DFT results

According to r²SCAN+rVV10, Mn on Se's site in free-standing monolayer 2H-WSe2 (remark: not checked against measurements) has a formation energy when neutral (from α-Mn and solid Se) of 2.93 eV.